First-principles data

crystal & case & theory & remark & outward normal displacement of Cl at t = 10.26 fs [Å] & outward normal displacement of Cl at t = 22.32 fs [Å] & outward normal displacement of Cl at t = 36.21 fs [Å] & outward normal displacement of Cl at t = 49.36 fs [Å] & outward normal displacement of Cl at t = 67.1 fs [Å] & outward normal displacement of Cl at t = 83.32 fs [Å] \\
\hline
(111) surface of aluminum, initially bare, with 1.2 chlorine atoms added per square nanometer & recoil ejection of Cl from the surface, 4.799 eV Cl recoil perpendicular to and away from the surface, outermost site, 1 Cl–Al surface bond, cell area 0.83 nm², 0 K, one run & r2SCAN molecular dynamics & the fragment may still share charge with the slab where its flight was stopped & 0.51 & 1.04 & 1.58 & 2.02 & 2.56 & 3.00 \\